Computed values

Gd in place of Hf at the head-to-tail 90° domain wall on (011) in polar orthorhombic (Pca21) Hf0.5Zr0.5O2, a twin that exchanges b and c, by the operation (a,c,b), cations ordered in planes that alternate along a, charge -1, defect at (0, 0, 0) of the non-polar parent's cell, one defect per 75 Å² of wall | HSE06 on r²SCAN+rVV10 geometries (remark: not checked against measurements; the periodic cell distorts the wall's potential step; the wall slides freely from some places; a deeper place may be missing; uncorrected for its images' field, which can attract the wall) | defect–domain-wall binding energy (positive = attractive): 0.067 eV
Cr_Ga at the 180° (21-30) domain wall in wurtzite GaN, an IDB* with a kink every 2½ cells, whose step moves those kinks, charge 0, one defect per 87 Å² of wall | PBEsol on r²SCAN+rVV10 geometries (remark: not checked against measurements) | defect–domain-wall binding energy (positive = attractive): 0.289 eV | absolute domain-to-domain energy difference of the defect: 0.004 eV
La-for-Hf substitution at the (010)-plane 180° ferroelectric domain wall in o-phase (Pca2_1) Hf0.5Zr0.5O2, with the tetragonal pattern kept and the polar layers in register, cations ordered in planes that alternate along c, at -1% biaxial strain across the polar axis, charge -1, defect at (0, 0, 0) of the non-polar parent's cell, one defect per 53 Å² of wall | r²SCAN on r²SCAN+rVV10 geometries (remark: not checked against measurements; the wall slides freely from some places; the wall is held partway through a step, so it depends on the defects' spacing; uncorrected for its images' field, which can attract the wall) | defect–domain-wall binding energy (positive = attractive): 0.269 eV
Ti_Ga at the 180° (21-30) domain wall in wurtzite GaN, an IDB* with a kink every 2½ cells, whose step moves those kinks, charge +1, one defect per 87 Å² of wall | LDA on r²SCAN+rVV10 geometries (remark: not checked against measurements; uncorrected for its images' field, which can attract the wall) | defect–domain-wall binding energy (positive = attractive): 0.209 eV | absolute domain-to-domain energy difference of the defect: 0.000 eV